First-principles data

| Crystal | Space group | System | Method | Lowest optical phonon at the zone centre (negative if imaginary) [cm⁻¹] |
|---|---|---|---|---|
| Bi2OS2 | P4/nmm | -1.5% biaxial strain in the (110) plane | HSE06+D3 | 26.73 |
| Sn2CSi5 | #111 | - | SevenNet-0 (machine-learned potential) | 54.90 |